Calculations on the reaction CH3CH(CH)O* → CH3CHCH* + O* on Si/Ti-terminated C54-TiSi2(131) (axes a < b < c) with r2SCAN+rVV10//rev-vdW-DF2 (remark: the same calculation in rev-vdW-DF2 missed its lab check) yield an activation barrier relative to the adsorbed reactant of 0.78 eV.

With r2SCAN+rVV10, we obtain for the band of the C-C stretch of CH bonded to two C (mixed with the bend of CH bonded to two C and Co; the 4th highest in wavenumber of 4 such; one mode per cell) at the reacting site after the step aniline → NHPh* + H* (aniline dissociates at a bond to H) on Co(0001) (clean) (slab model with a cell area of 0.8 nm²) (remark: the product may have lower forms) an average length of the stretching bonds of 1.433 Å, a longitudinal Cartesian force constant between the bonded atoms of 26.0 eV/Å² and a participation of the named motion in the band of 44 %.

Calculations on a Ta substitutional on Hf paired with a La substitutional on Hf in ordered Hf0.5Zr0.5O2 (Pc) (polar orthorhombic phase, Hf and Zr in alternate (001) planes, charge +1, spin 1/2, about C1 symmetry, nucleus: Zr with 7 O at 2.03 to 2.29 Å, 4.03 Å from the atom with the most spin) with r2SCAN on HSE06 geometries (remark: a lower, rearranged state exists; the isotropic part lacks core polarization; in a test radical the isotropic part was over 25% off the all-electron value) yield a ⁹¹Zr anisotropic hyperfine coupling constant b (A∥ = a + 2b) of -5.59 MHz.

With HSE06 (partly with r2SCAN force constants) + T-matrix and Boltzmann transport, we obtain for an As substitutional on O in monoclinic HfO2 (3-fold O site, q = +1, relaxed to an off-site As_i–V_O-like geometry, no phonon–carrier scattering, defect density 1e20 cm⁻³, isotropic average) (remark: the same calculation in r2SCAN missed its lab check on dopants that give free carriers; the defect's scattering is probably a little low; the host's anharmonic force constants fit less well than usual) a reduction in lattice thermal conductivity at 300 K of 28 % and an added lattice thermal resistivity Δ(1/κL) at 300 K of 30 m K/kW.

Calculations on O-substituted Ge (Fd-3m, dopant site fraction 3.12%, dopant density 1.4×10²¹ cm⁻³) (periodic array of neutral dopants, at the undoped r2SCAN lattice, site symmetry mm2) with DFT (r2SCAN) (remark: the host is distorted throughout the cell; another form is close in energy, and other methods may prefer it) yield a mean lattice strain Δa/a on cell relaxation of -0.624 % and a fractional lattice constant change divided by dopant number density of -4.57 Å³.

Calculations on the reaction Si3H8* → SiH3SiH2* + SiH3* on Ni-terminated δ-Ni2Si(100) (axes b < a < c) precovered with 2.9 CH2CHCH2 per nm² (periodic surface cell of 1.05 square nanometres) with r2SCAN+rVV10//rev-vdW-DF2 (remark: the same calculation in rev-vdW-DF2 missed its lab check on clean surfaces' barriers; the layer rearranges into a higher form than its reference, and a lower one may exist; an adsorbate has partly split) yield an Ea,rev (from separately adsorbed products) of 1.60 eV.

With PBE0-D3(BJ)/SMD//B3LYP-D4, we obtain for the aqueous cleavage of the Si-O bond of Si(OH)2F-OSiH3 (a cluster model of SiO2) by F⁻ (4 further explicit waters, etchant at 1 mol/L, associative path) (remark: this method missed its lab check; the change with temperature is unreliable) a log10 of the Eyring rate constant per bond (s⁻¹) at 80 °C and 1 M etchant of 2.7.

Calculations on hydrolysis of SiF3–N(CH3)2 (a cluster mimicking SiCN) at the Si–N bond promoted by H3PO4(aq) (1 M etchant, 3 more waters treated explicitly, associative channel) with LC-ωPBE-D3(BJ)/SMD//B3LYP-D4 (remark: this method missed its lab check; the change with temperature is unreliable; rough, as its top isn't a saddle; ωB97M-V's Si-N barriers are far below those from measured etch rates) yield a log10 of the Eyring rate constant per bond (s⁻¹) at 80 °C and 1 M etchant of 3.3 and a log10 of the Eyring rate constant per bond (s⁻¹) at 160 °C and 1 M etchant of 5.5.

Calculations on one impact of a neutral 25 eV He atom on bare W(100) (incident along the normal, on a line that passes 0.93 Å from W at the top and 1.44 Å from W 1.5 Å below the top, slab at 0 K, depths below the host's highest atom, negative above it) with r2SCAN molecular dynamics (remark: one trajectory, not a mean) yield an instantaneous separation r between the projectile and its nearest neighbour at 0.4 fs of 3.50 Å, an instantaneous separation r between the projectile and its nearest neighbour at 2.2 fs of 2.88 Å, an instantaneous separation r between the projectile and its nearest neighbour at 4.1 fs of 2.27 Å, an instantaneous separation r between the projectile and its nearest neighbour at 6 fs of 1.70 Å, an instantaneous separation r between the projectile and its nearest neighbour at 8 fs of 1.24 Å and an instantaneous separation r between the projectile and its nearest neighbour at 10.4 fs of 1.34 Å.

Calculations on the reaction [Zr(C3H3O4)(OH)(H2O)4]²⁺ ⇌ [Zr(C3H2O4)(OH)(H2O)4]⁺ + H⁺ in aqueous solution (ligand, in any protonation state: malonate) with ωB97M-V/C-PCM//B3LYP-D4 with no outer waters and a literature proton hydration energy (remark: the same calculation in ωB97M-V/SMD missed its lab check) yield a pKa (25 °C) of -8.7.

With LAK ΔSCF on r2SCAN geometries, we obtain for an O atom (bonded to 1 Hf at 2.05 Å and 2 W at 2.07 to 2.14 Å; 0.1 Å from the defect's centre; 1.4 Å outside the electrode's outer plane that the polarization points away from) at an O vacancy (1.4 Å outside the electrode's outer plane that the polarization points away from) in a stack of slab of orthorhombic Hf0.5Zr0.5O2 between the (001) faces of two tungsten electrodes, with a further 6.0 O atoms per square nanometre (remark: atoms' shifts narrowly missed their lab check; one small model of the interface; the stack has a lower, rebuilt form; atoms move off their sites; the defect has rebonded away from its first site; the shift's zero is unsure by a few tenths of an eV) an O 1s core-level binding-energy shift relative to the mean line 3 to 5.5 Å from the metal in the defect-free orthorhombic Hf0.5Zr0.5O2 of -0.18 eV.

With RPBE, we obtain for interstitial Al diffusion along the (11-21) twin boundary in WC-type TaN (remark: not checked against measurements; some host atoms leave their sites in the lowest form) an Em along [11-2-6] of 3.66 eV.

Calculations on the reaction H(g) + H* → H2(g) (abstraction by a radical) at a surface Si atom on H-covered 3C-SiC(001)-2×1 (1.52 nm² cell) with ωB97M-V//r2SCAN+rVV10 (remark: not checked against measurements) yield an energy of the separated products relative to the separated reactants of -0.74 eV, a reaction energy excluding product desorption (separated reactants to adsorbed products) of -0.78 eV and an E_des (product) of 0.04 eV.

With r2SCAN ΔSCF on HSE06 geometries, we obtain for an O atom (bonded to 2 Si at 1.64 to 1.66 Å with an angle of 129°; 4.9 Å from the defect's centre; 1.0 Å into the amorphous SiO2 from the interface at the Si face (0001) of 4H-SiC) at a regular C-C bond with added 2 H (charge 0; 0.6 Å into the 4H-SiC from the interface at the Si face (0001) of 4H-SiC) in a stack of SiO2 on the {0001} faces of 4H-SiC (structural model 4) (remark: atoms' shifts narrowly missed their lab check; one small model of the interface; the named bond stays whole, and another breaks) an O 1s binding energy shift with respect to the same atom without the defect of 0.00 eV.

Calculations on an In atom (bonded to 5 O; 2.68 Å from the defect) at interstitial H (charge -1; as a hydroxyl; nearest metals Zn at 2.4 Å, Ga at 2.6 Å, In at 2.7 Å, In at 2.8 Å and Ga at 3.0 Å) in amorphous InGaZnO_x (In/Ga/Zn molar ratio 2/3/1) with DFT (r2SCAN) (remark: not checked against measurements; a learned potential made the glass; it may ionize in a larger cell; metals trap two of the electrons, and in HSE06 such forms are almost never as stable as charge +1; without the cell's charged background, about 0.2 eV higher per unit of positive charge; with the core hole its sign may differ) yield an In 1s BE shift (initial state only) vs. mean In BE of the defect-free film of -0.28 eV and an initial-state ΔBE(In 1s) vs. the same atom without the defect of 0.02 eV.

Calculations on an In atom (bonded to 5 O; to 4 O without the defect; 2.99 Å from the defect) at interstitial H (charge -1; as a hydroxyl; nearest metals In at 2.6 Å, In at 2.7 Å, In at 2.7 Å, In at 3.0 Å and In at 3.1 Å) in amorphous In-Zn oxide (In:Zn = 5:1) with DFT (r2SCAN) (remark: not checked against measurements; a learned potential made the glass; it may ionize in a larger cell; metals trap two of the electrons, and in HSE06 such forms are almost never as stable as charge +1; includes a lasting rearrangement of the glass; without the cell's charged background, about 0.2 eV higher per unit of positive charge; with the core hole its sign may differ) yield an In 1s BE shift (initial state only) vs. mean In BE of the defect-free film of -0.02 eV and an initial-state ΔBE(In 1s) vs. the same atom without the defect of -0.37 eV.